Calculated properties

alpha-GaN, interstitial O atom (O(i)), charge -1, spin 1/2, about Cs symmetry, nucleus: Ga with 1 O at 1.80 Å and 3 N at 1.93 to 1.94 Å, 3.13 Å from the atom with the most spin
functional: HSE
remark: this charge is never the stable one
⁶⁹Ga nuclear quadrupole coupling eQV_zz/h: 39.2 MHz
ηQ: 0.46
site spin magnetisation (Voronoi-cell integration): -0.005 electrons
l = 0 projected spin population in the atom's PAW sphere: -0.002 electrons
atomic p spin population ρp (PAW sphere): -0.004 electrons
Nd↑ − Nd↓ in the atom's PAW sphere: 0.001 electrons